## thermal ALD of Cu from [Cu(MeNC(Me)NMe)]2 and B₂H₆ (precursor first) on Cu(111), doses: 10 Pa for 2 s then 100 Pa for 10 s, with 5 s purges, Me-amd: N,N'-dimethylacetamidinate
a mean-field microkinetic model on rev-vdW-DF2 (worse than guessing on published processes) results
remark: this model missed its lab check; the precursor already loosens a ligand as it lands; the model has no sink for the precursor's carbon, so any that stays limits growth; no sign that the precursor is stable; the film may be impure
highest temperature of the ALD window (scanned from 50 to 400 °C): 125 °C